Calculated properties

compound, case, functional, remark, initial-state O 1s core-level binding energy shift relative to the O average in the defect-free film [eV], initial-state O 1s core-level shift (CLS) from the same atom's binding energy in the pristine structure [eV]
a-InGaZnO4 (cooling rate 3 K/ps), "O atom (bonded to 2 Ga and 1 Zn; 2.56 Å from the defect) at interstitial H (charge +1; as a hydroxyl; nearest metals Ga at 2.3 Å, Ga at 2.6 Å, In at 2.8 Å, Zn at 2.9 Å and In at 3.0 Å)", r2SCAN, "not checked against measurements; a learned potential made the glass; includes a lasting rearrangement of the glass; without the cell's charged background, about 0.2 eV higher per unit of positive charge; with the core hole its sign may differ", -0.07, -0.25
amorphous In-Ga-Zn oxide (In:Ga:Zn = 2:3:1), "O atom (bonded to 2 In and 1 Ga; 2.71 Å from the defect) at an O vacancy holding one H (charge +1; as H on metal; the missing O was bonded to 1 In, 2 Ga and 1 Zn; nearest metals Ga at 1.8 Å, Zn at 2.2 Å, In at 2.4 Å, Ga at 3.1 Å and Zn at 3.5 Å)", r2SCAN, "not checked against measurements; a learned potential made the glass; includes a lasting rearrangement of the glass; without the cell's charged background, about 0.2 eV higher per unit of positive charge; with the core hole its sign may differ", -0.06, -0.04
amorphous In-Ga-Zn oxide (In:Ga:Zn = 1:2:1), "O atom (bonded to 2 Ga and 1 Zn; 3.24 Å from the defect) at an O vacancy with one H 3.5 Å away (charge -1; as H on metal; the missing O was bonded to 1 In and 2 Ga; the metals nearest to the vacant site are In at 1.5 Å, Ga at 1.7 Å, In at 2.6 Å, Ga at 2.9 Å and Ga at 3.2 Å)", r2SCAN, "not checked against measurements; a learned potential made the glass; metals trap two of the electrons, and in HSE06 such forms are almost never as stable as charge +1; without the cell's charged background, about 0.2 eV higher per unit of positive charge; with the core hole its sign may differ", -0.22, -0.10